DFT results

With r2SCAN, we obtain for Cd3 Pd1 (Pm-3m, #221) a bulk modulus of 95 GPa.